Calculated properties

According to LDA, SrMg2Lu (space group P4/mmm) has an E_form of 0.00 eV atom⁻¹.
According to r2SCAN+rVV10, Na2Pd3Se4 (space group Fmmm) has an E_form of -0.64 eV atom⁻¹.
At the LDA level, CdGeNa₂S₄ (space group I4̄) shows an E_form of -0.85 eV atom⁻¹.
At the LDA level, Ag₂Cs₂MgSe₄Zn (space group C222) shows an E_form of -0.81 eV atom⁻¹.
At the r2SCAN-L level, Al₅TaTiZr (space group P4/mmm) shows an E_form of -0.38 eV atom⁻¹.
According to r2SCAN+rVV10, Cd₂HgMg₂Se₅ (space group Imm2) has an E_form of -0.91 eV atom⁻¹.
According to r2SCAN, MoN₃TiZr (space group P312) has an E_form of -1.25 eV atom⁻¹.
At the HSE06 level, HfN₆Nb₂V₃ (space group P312) (remark: doubtful: it includes the strain energy of another functional's geometry) shows an E_form of -1.25 eV atom⁻¹.
According to PBEsol, Ag₂Se₂Sr (space group I4/mmm) has an E_form of -0.81 eV atom⁻¹.
According to MS-B86bl, AuGa₅ (space group P6̄2m) has an E_form of -0.02 eV atom⁻¹.
At the r2SCAN level, LaPdPt₄ (space group Cmmm) shows an E_form of -0.78 eV atom⁻¹.
According to SevenNet-l3i5 (machine-learned potential), ordered Ti₀.₅Zr₀.₅B (space group Amm2) has an E_form of -0.72 eV atom⁻¹.
At the LDA level, Rh₂RuTa (space group P4/mmm) shows an E_form of -0.47 eV atom⁻¹.
According to PBEsol, FeNi2Se4 (space group C2/m) (remark: doubtful: it relaxed to a cell whose proportions differ from the given one's by over 8%) has an E_form of -0.32 eV atom⁻¹.
According to PET-MAD-S 1.6 (machine-learned potential), B₆MgSc₂ (space group P6/mmm) has an E_form of -0.69 eV atom⁻¹.
At the HSE06 level, BaRhSi₂ (space group R3̄m) (remark: doubtful: it includes the strain energy of another functional's geometry) shows an E_form of -0.71 eV atom⁻¹.
According to optB88-vdW, RbMgTlF4 (space group I4mm) has an E_form of -3.11 eV atom⁻¹.
At the optB88-vdW level, CsAuZnTe2 (space group Cmme) shows an E_form of -0.66 eV atom⁻¹.
According to PET-MAD-S 1.6 (machine-learned potential), AlSr₂Zn₃ (space group Cm) has an E_form of -0.26 eV atom⁻¹.
At the r2SCAN level, BiLaO₂Se (space group P2₁/m) shows an E_form of -2.20 eV atom⁻¹.
According to PBEsol, OsNi5 (space group Cmmm) has an E_form of 0.08 eV atom⁻¹.
According to PBEsol, Ag2Cu2TiS4 (space group I-42m) has an E_form of -0.59 eV atom⁻¹.
At the MACE-MPA-0 (machine-learned potential) level, LuO₄Sb (space group P2₁/c) shows an E_form of -2.59 eV atom⁻¹.
According to r2SCAN+D3(BJ), Sc4GeO8 (space group C2/m) (remark: doubtful: it includes the strain energy of another functional's geometry) has an E_form of -3.32 eV atom⁻¹.
According to LDA, MgCuTeF (space group P4/nmm) has an E_form of -1.50 eV atom⁻¹.
At the optB88-vdW level, Al₂GaN₃ (space group Imm2) shows an E_form of -1.36 eV atom⁻¹.
At the MACE-MPA-0 (machine-learned potential) level, IrPd3In4 (space group P4/mmm) (remark: doubtful: it relaxed to a cell whose proportions differ from the given one's by over 8%) shows an E_form of -0.39 eV atom⁻¹.
At the PBEsol level, F₅HfK (space group Immm) (remark: doubtful: two programs disagree under PBEsol) shows an E_form of -3.59 eV atom⁻¹.
At the PBEsol level, AsNbSb₂Ta₂ (space group Amm2) shows an E_form of -0.25 eV atom⁻¹.
According to rMS-RPBEl, potassium nitrate (space group R3m) has an E_form of -0.85 eV atom⁻¹. In experiments on KNO3 (niter, Pnma), the formation enthalpy is -117.76 kcal/mol (298 K).
According to RPA@r2SCAN, HfZrN2 (space group P63/mmc) has an E_form of -1.87 eV atom⁻¹.
According to PBEsol, Al₂As₂B₂NP (space group P1) has an E_form of -0.30 eV atom⁻¹.